Computed values

r²SCAN+rVV10 gives the (111) facet of cesium sulfide (Cs₂S) [Fm3̄m] a surface energy per unit area of 0.21 J/m².
DFT-r2SCAN gives intermetallic YPt(111) surface [Pm3̄m] a surface energy per unit area of 1.24 J/m².
r²SCAN+rVV10 gives the (111) surface of ThNH [F-43m] (remark: may be polar) a surface energy per unit area of 1.72 J/m².
DFT-r2SCAN predicts that intermetallic BaPtCd(101) surface [Pnma] has a surface energy per unit area of 0.55 J/m².
r²SCAN+rVV10 predicts that the (100) facet of demicheleite-(Cl) (BiSCl) has a surface energy per unit area of 0.24 J/m².
DFT-r2SCAN predicts that intermetallic Hf₃Nb₂Ga₃(112̄0) surface [P6₃/mcm] has a surface energy per unit area of 2.43 J/m².
r²SCAN+rVV10 gives the (001) facet of actinium aluminum nitride (AcAlN₂) [P4/nmm] a surface energy per unit area of 1.24 J/m².
r²SCAN+rVV10 gives the (100) facet of barium copper nitride (BaCuN) [Cmcm] a surface energy per unit area of 0.72 J/m².
DFT-r2SCAN predicts that the (112) facet of actinium gallium silicide (AcGaSi) [I4₁md] has a surface energy per unit area of 0.84 J/m².
r²SCAN+rVV10 gives the (010) facet of lutetium indium selenide (Lu₄In₂Se₇) [Amm2] a surface energy per unit area of 0.45 J/m².
DFT-PBE predicts that the (103) facet of osmium aluminum boride (Os₂AlB₂) [I4/mmm] has a surface energy per unit area of 2.30 J/m².
r²SCAN+rVV10 gives the (10-17) surface of TaMoC2 [R-3m] a surface energy per unit area of 2.08 J/m².
r²SCAN+rVV10 gives the (121) surface of Cs3LuAs2 [Immm] a surface energy per unit area of 0.15 J/m².
DFT-PBE gives intermetallic Re₂Al(110) surface [I4/mmm] a surface energy per unit area of 2.62 J/m².
DFT-PBE predicts that intermetallic BaAg₂Al₂(001) surface [I4/mmm] has a surface energy per unit area of 0.71 J/m².
DFT-r2SCAN gives intermetallic LiLa₂Rh₃(0001) surface [R3̄m] a surface energy per unit area of 1.07 J/m².
DFT-r2SCAN predicts that intermetallic MgZrAl₂(211) surface [P4/mmm] has a surface energy per unit area of 1.60 J/m².
r²SCAN+D4 predicts that MoBS₃(0001) surface [P3̄m1] has a surface energy per unit area of 0.11 J/m².
DFT-PBE gives the (001) surface of K2Th5Si12 [Immm] a surface energy per unit area of 0.06 J/m².
DFT-PBE gives intermetallic La₃Y(100) surface [Pm3̄m] a surface energy per unit area of 0.79 J/m².
r²SCAN+rVV10 gives GaBaSiH(112̄0) surface [P3m1] a surface energy per unit area of 0.89 J/m².
DFT-r2SCAN gives the (10-10) surface of LiBaPO4 [P63] (another cut) a surface energy per unit area of 1.11 J/m².
DFT-r2SCAN gives the (001) facet of strontium ruthenium germanide (SrRu₂Ge₂) [I4/mmm] (another cut) a surface energy per unit area of 1.11 J/m².
DFT-r2SCAN gives the (10-13) surface of CaAlSi [P63/mmc] a surface energy per unit area of 0.89 J/m².
r²SCAN+rVV10 predicts that intermetallic ThCoSn(112̄0) surface [P6̄2m] (no spin) has a surface energy per unit area of 1.65 J/m².
DFT-PBE gives intermetallic YMgIn(112̄0) surface [P6̄2m] a surface energy per unit area of 1.03 J/m².
r²SCAN+rVV10 gives orthorhombic IrV(021) surface a surface energy per unit area of 3.28 J/m².
DFT-r2SCAN gives Ta₃Ba₄O₈N₂(001) surface [I4/mmm] a surface energy per unit area of 0.44 J/m².
DFT-r2SCAN predicts that the (0001) facet of scandium titanium arsenide (Sc₂Ti₈As₁₁) [P6̄m2] has a surface energy per unit area of 0.64 J/m².
DFT-r2SCAN predicts that cubic Laves phase Pt₂Na(111) surface (another cut) has a surface energy per unit area of 1.29 J/m².
r²SCAN+rVV10 predicts that the (001) facet of strontium palladium oxide (Sr₂PdO₃) [Immm] has a surface energy per unit area of 0.89 J/m².
r²SCAN+rVV10 gives intermetallic LiBaPt₂Al₂(0001) surface [P3̄m1] (another cut) a surface energy per unit area of 1.10 J/m².